Computed values

| formula | system | theory | remark | log10[k(400 °C)/s⁻¹] for the adsorbed precursor state reacting |
|---|---|---|---|---|
| amorphous HfO2 with 6.7 OH per nm² | reaction MoO2Cl2 → MoO2Cl* + Cl* at a full inhibitor layer of acetylacetone (enol) (bound by Hacac + OH* → C5H7O2* + H2O; 3.3 per nm²), 1.19 nm² cell, gas at 10 Pa | transition-state theory on optB88-vdW//r2SCAN+rVV10 | not checked against measurements; from a constrained structure, not a true saddle; one patch of a glass that a learned potential made; the top may be a constrained point on the way into the layer; with estimated vibrations | 4.6 |